DFT results

We ran PBEsol on Zr3Co4Zn (space group No. 166) and found that its speed of sound (shear waves, polycrystal) is 2.638 km s⁻¹ and its θ_D from the mean sound velocity is 361.8 K. We ran PET-OMat-S+D3(BJ) (machine-learned potential) on HfSnS4 (space group No. 156) (uniaxial ε_[1-100] = +4.5%, ε_⊥ = 0) and found that its E(ε) − E(0) is 17.88 meV per atom and its tension-positive uniaxial stress is 5.449 GPa. We ran HSE06+D3(BJ) on Ta2Se (space group P4/nmm) (+3% biaxial strain in the (001) plane) and found that its lowest Γ-point phonon frequency excluding acoustic modes (imaginary reported as negative) is 56.38 cm^-1. We ran MS-B86bl on RbGeSbBr6 (space group No. 149) and found that its V/N is 42.1 Å^3/atom. When CoRh3O8 (space group No. 166) is calculated with vdW-DF-cx, the net magnetization is 0.11 μB per atom. We ran PET-OMAD-S (machine-learned potential) on CaLaSe2 (space group No. 123) (remark: without LO-TO splitting) and found that its maximum zone-center phonon frequency (no LO-TO splitting) is 179 cm^-1. We ran LDA on A15 vanadium-gallium (space group No. 223) (+1.5% biaxial strain parallel to (001)) and found that its density of electronic states g(E) within roughly 0.2 eV on either side of the Fermi level is 1.596 states/eV per atom, its E(ε) − E(0) is 0.759 meV per atom and its average in-plane stress (tensile positive) is 1.783 GPa. We ran PBEsol on tetragonal BaO2 (space group I4/mmm) and found that its formation enthalpy is -2.03 eV/atom. Measurements on BaO2 (I4/mmm) find a formation enthalpy of -629.7 kJ/mol (298 K). When In4P2AsSb (space group No. 156) is calculated with AM05, the lowest Γ-point phonon frequency excluding acoustic modes (imaginary reported as negative) is 28.42 cm^-1. When AuBGeO4 (space group No. 82) is calculated with PBEsol, the elastic stiffness coefficient c33 is 158.3 GPa, the elastic stiffness coefficient c44 is 3.20 GPa and the isotropic Poisson ratio (VRH) is 0.455. When ordered Sn0.6Ge0.4S2 (space group No. 164) ((0001) plane strained biaxially by -2.4%, remaining dimensions unchanged) is calculated with r2SCAN+rVV10, the E(ε) − E(0) is 15.22 meV per atom and the average in-plane stress (tensile positive) is -4.944 GPa. We ran PET-OMat-S (machine-learned potential) on Pd7Cu (space group No. 225) and found that its formation enthalpy is -0.04 eV/atom. When Ni4AuSn3 (space group No. 123) (keeping the Ni4AuGa3 lattice) is calculated with r2SCAN+rVV10, the density of electronic states g(E) within roughly 0.2 eV on either side of the Fermi level is 0.349 states/eV per atom. We ran r2SCAN+D4 on MgH2CdO2Cl2 (space group No. 156) and found that its lowest Γ-point phonon frequency excluding acoustic modes (imaginary reported as negative) is 43.27 cm^-1, its average high-frequency dielectric constant is 3.072, its long-wavelength index of refraction (isotropic average) is 1.753 and its n_e − n_o is -0.043. When CdZn2S2Se (space group No. 44) is calculated with HSE06, the theoretical band gap is 2.23 eV. When Ba3Zr2SnO9 (space group No. 164) is calculated with PET-OMAD-S (machine-learned potential), the polycrystalline shear modulus in the Voigt-Reuss-Hill approximation is 90.54 GPa, the Hill-averaged Young's modulus is 226.6 GPa, the elastic stiffness coefficient c11 is 269.6 GPa, the elastic stiffness coefficient c12 is 90.16 GPa, the elastic stiffness coefficient c13 is 96.12 GPa and the elastic stiffness coefficient c33 is 263.6 GPa. We ran r2SCAN+D3(BJ)-ATM on Ca3YLu2Rh6 (space group No. 65) and found that its V/N is 19.1 Å^3/atom. When Cu2MgSiSeTe3 (space group No. 8) is calculated with SevenNet-l3i5 (machine-learned potential), the V/N is 26.9 Å^3/atom. We ran PBEsol on ordered HgSe0.75Te0.25 (space group No. 160) ((11-20) plane strained biaxially by +2.4%, remaining dimensions unchanged) (remark: without LO-TO splitting) and found that its maximum zone-center phonon frequency (no LO-TO splitting) is 158 cm^-1. When B6Sb5P (space group No. 157) (applied [11-20]–[0001] shear of +1.5%) is calculated with PBEsol (remark: doubtful), the average high-frequency dielectric constant is 11.21 and the long-wavelength index of refraction (isotropic average) is 3.348. When BaSrMg2SeS3 (space group No. 25) is calculated with optB88-vdW, the m_e* is 0.47 m_e. We ran LC-ωPBE on CaMgS2 (space group No. 123) (+3.6% biaxial strain parallel to (001)) and found that its theoretical smallest direct gap is 7.951 eV. We ran PBEsol on Ca2LaTaO6 (space group No. 148) and found that its elastic stiffness coefficient c13 is 74.48 GPa, its elastic stiffness coefficient c33 is 193.1 GPa, its elastic stiffness coefficient c44 is 58.61 GPa, its isotropic Poisson ratio (VRH) is 0.295, its aggregate compressional wave velocity V_P is 6.120 km s⁻¹ and its speed of sound (shear waves, polycrystal) is 3.300 km s⁻¹. When Ga3AlAs2Sb2 (space group P3m1) is calculated with optPBE-vdW (remark: without LO-TO splitting), the maximum zone-center phonon frequency (no LO-TO splitting) is 335 cm^-1.